1. gas-phase reaction Hf(OiPr)4 + HF → HfF(OiPr)3 + iPrOH: ωB97M-V//PBE0-D3(BJ) (remark: not checked against measurements) ΔrH(298 K) -46.9 kJ/mol, ΔG_r at 298 K and 1 bar -53 kJ/mol, ΔG_r at 500 K and 1 bar -60 kJ/mol, ΔG_r at 700 K and 1 bar -67 kJ/mol
2. gas-phase reaction Sn(OiPr)4 → SnH(OiPr)3 + Me2CO: r²SCAN-D4//PBE0-D3(BJ) (remark: not checked against measurements) ΔrH(298 K) 84.0 kJ/mol
3. gas-phase oxidative addition of CH4 to Ru(dmbd)(CO)2 to give RuH(dmbd)(CH3)(CO)2, dmbd: 2,3-dimethylbutadiene: ωB97M-V//ωB97X-D3(BJ) (remark: this method missed its lab check on transition metals' reaction enthalpies; a species has a lower, rearranged form; the path may end in a higher isomer of the product) reaction enthalpy ΔH_r (298 K) 27.4 kJ/mol, molar Gibbs energy change on reaction at 100 °C and a pressure of 1 bar 84.8 kJ/mol, molar Gibbs energy change on reaction at 200 °C and a pressure of 1 bar 100.1 kJ/mol, molar Gibbs energy change on reaction at 300 °C and a pressure of 1 bar 115.1 kJ/mol, molar Gibbs energy change on reaction at 400 °C and a pressure of 1 bar 129.7 kJ/mol
4. metathesis reaction ScCl3 + SiH2Cl2 → ScHCl2 + SiHCl3 in the gas phase: ωB97M-V//ωB97X-D3(BJ) (remark: not checked against measurements) reaction enthalpy ΔH_r (298 K) 119.6 kJ/mol, molar Gibbs energy change on reaction at 100 °C and a pressure of 1 bar 116.8 kJ/mol, molar Gibbs energy change on reaction at 200 °C and a pressure of 1 bar 115.5 kJ/mol, molar Gibbs energy change on reaction at 300 °C and a pressure of 1 bar 113.9 kJ/mol, molar Gibbs energy change on reaction at 400 °C and a pressure of 1 bar 112.3 kJ/mol
5. gas-phase reaction SiH2(NEt2)2 + HF → SiHF(NEt2)2 + H2: r²SCAN-D4//PBE0-D3(BJ) ΔrH(298 K) -156.4 kJ/mol
6. reaction of GeH4 with N2H4 to form GeH3NHNH2 and H2 in the gas phase: PBE0-D3(BJ)//ωB97X-D3(BJ) reaction enthalpy ΔH_r (298 K) 16.0 kJ/mol
7. the gas-phase reaction MoOF4 + Si(CH3)(OSiH3)3 → MoO(CH3)F3 + SiF(OSiH3)3, second reactant: a molecular model of a methyl; surface modeled: a low-k organosilicate: ωB97M-V//ωB97X-D3(BJ) (remark: not checked against measurements) reaction enthalpy ΔH_r (298 K) -29.5 kJ/mol, molar Gibbs energy change on reaction at 100 °C and a pressure of 1 bar -36.4 kJ/mol, molar Gibbs energy change on reaction at 200 °C and a pressure of 1 bar -38.2 kJ/mol, molar Gibbs energy change on reaction at 300 °C and a pressure of 1 bar -39.9 kJ/mol, molar Gibbs energy change on reaction at 400 °C and a pressure of 1 bar -41.6 kJ/mol
8. gas-phase reaction MoCpMe(CO)3 + SiH4 → MoCpH(CO)3 + SiH3Me: r²SCAN-D4//PBE0-D3(BJ) (remark: not checked against measurements) ΔrH(298 K) -77.3 kJ/mol
9. WOCl4 + N2H4 → W(NH2NH)(OH)Cl4 (addition, gas phase): CCSD(T)//ωB97X-D3(BJ) (remark: not checked against measurements) reaction enthalpy ΔH_r (298 K) -28.7 kJ/mol
10. gas-phase reaction B(nPr)3 → BH(nPr)2 + propene: PBE0-D3(BJ) (remark: not checked against measurements) ΔrH(298 K) 133.6 kJ/mol, reaction entropy at 298 K and 1 bar 185 J/(mol K)
11. gas-phase reaction MoOCl4 + Si(OCH3)(OSiH3)3 → MoO(CH3O)Cl3 + SiCl(OSiH3)3, second reactant: a molecular model of a methoxy group; surface modeled: silica: CCSD(T)//ωB97X-D3(BJ) (remark: not checked against measurements) reaction enthalpy ΔH_r (298 K) -20.6 kJ/mol
12. gas-phase protolysis MoH2Cp2 + HCl → MoHCp2Cl + H2: ωB97M-V//ωB97X-D3(BJ) (remark: this method missed its lab check on transition metals' reaction enthalpies) reaction enthalpy ΔH_r (298 K) -48.2 kJ/mol, molar Gibbs energy change on reaction at 100 °C and a pressure of 1 bar -39.8 kJ/mol, molar Gibbs energy change on reaction at 200 °C and a pressure of 1 bar -37.7 kJ/mol, molar Gibbs energy change on reaction at 300 °C and a pressure of 1 bar -35.6 kJ/mol, molar Gibbs energy change on reaction at 400 °C and a pressure of 1 bar -33.7 kJ/mol
13. gas-phase reaction SeH(NiPr2) → SeH(NHiPr) + propene: PBE0-D3(BJ) (remark: not checked against measurements) ΔrH(298 K) 76.1 kJ/mol, reaction entropy at 298 K and 1 bar 190 J/(mol K)
14. the gas-phase reaction Al(OEt)3 + H2S → Al(OEt)2(SH) + EtOH: r²SCAN-D4//PBE0-D3(BJ) (remark: not checked against measurements) ΔrH(298 K) 22.1 kJ/mol
15. gas-phase reaction In(OEt)3 + HF → InF(OEt)2 + EtOH: ωB97M-V//PBE0-D3(BJ) (remark: not checked against measurements) ΔrH(298 K) -31.1 kJ/mol, ΔG_r at 298 K and 1 bar -40 kJ/mol, ΔG_r at 500 K and 1 bar -47 kJ/mol, ΔG_r at 700 K and 1 bar -54 kJ/mol
16. the gas-phase ligand exchange Cu(iPr-amd) + Al(CH3)2Cl → CuCl + Al(iPr-amd)(CH3)2, iPr-amd: N,N'-diisopropylacetamidinate: ωB97M-V//ωB97X-D3(BJ) (remark: not checked against measurements) reaction enthalpy ΔH_r (298 K) -97.4 kJ/mol, molar Gibbs energy change on reaction at 100 °C and a pressure of 1 bar -85.4 kJ/mol, molar Gibbs energy change on reaction at 200 °C and a pressure of 1 bar -82.3 kJ/mol, molar Gibbs energy change on reaction at 300 °C and a pressure of 1 bar -79.2 kJ/mol, molar Gibbs energy change on reaction at 400 °C and a pressure of 1 bar -76.1 kJ/mol
17. gas-phase reaction ZrEt(OMe)3 → ZrH(OMe)3 + C2H4: CCSD(T)//PBE0-D3(BJ) (remark: not checked against measurements) ΔrH(298 K) 113.5 kJ/mol
18. gas-phase reaction Al(N(CH3)2)2(MeCp) → Al(MeCp) + CH3N(CH3)N(CH3)CH3: r²SCAN+rVV10//PBE0-D3(BJ) (remark: not checked against measurements) heat of reaction, ΔH, at 298 K 279.5 kJ/mol
19. the gas-phase reaction Zr(N(CH3)2)4 + cyclo[NHSiH2NHSiH2] → Zr(NHSiH2NHSiH2N(CH3)2)(N(CH3)2)3, second reactant: a molecular model of a silazane ring of two Si; surface modeled: silicon nitride: PW6B95-D3(BJ)//ωB97X-D3(BJ) (remark: not checked against measurements; the new group bends back onto the metal, which a surface may not allow; a structure keeps a stray imaginary mode) reaction enthalpy ΔH_r (298 K) -129.3 kJ/mol
20. gas-phase reaction MoOCl4 + Si(OH)2(OSiH3)2 → Mo(OSi(OH)(OSiH3)2)(OH)Cl4, second reactant: a molecular model of a geminal silanol; surface modeled: silica: ωB97M-V//ωB97X-D3(BJ) (remark: not checked against measurements) reaction enthalpy ΔH_r (298 K) 36.3 kJ/mol, molar Gibbs energy change on reaction at 100 °C and a pressure of 1 bar 107.8 kJ/mol, molar Gibbs energy change on reaction at 200 °C and a pressure of 1 bar 127.7 kJ/mol, molar Gibbs energy change on reaction at 300 °C and a pressure of 1 bar 147.4 kJ/mol, molar Gibbs energy change on reaction at 400 °C and a pressure of 1 bar 167.1 kJ/mol
21. metathesis reaction SiH(CH3)3 + SiH2Cl2 → SiCl(CH3)3 + SiH3Cl in the gas phase: PBE0-D3(BJ)//ωB97X-D3(BJ) (remark: not checked against measurements) reaction enthalpy ΔH_r (298 K) -20.7 kJ/mol
22. gas-phase reaction GeF4 + NH3 → GeF3(NH2) + HF: ωB97M-V//PBE0-D3(BJ) (remark: not checked against measurements) ΔrH(298 K) 18.4 kJ/mol, ΔG_r at 298 K and 1 bar 13 kJ/mol, ΔG_r at 500 K and 1 bar 9 kJ/mol, ΔG_r at 700 K and 1 bar 5 kJ/mol
23. gas-phase reaction B(nPr)Cl2 → BHCl2 + propene: PBE0-D3(BJ) (remark: not checked against measurements) ΔrH(298 K) 145.9 kJ/mol, reaction entropy at 298 K and 1 bar 164 J/(mol K)
24. gas-phase reaction B(NEtMe)3 + HF → BF(NEtMe)2 + HNEtMe: PBE0-D3(BJ) (remark: not checked against measurements) ΔrH(298 K) -61.4 kJ/mol, reaction entropy at 298 K and 1 bar 54 J/(mol K)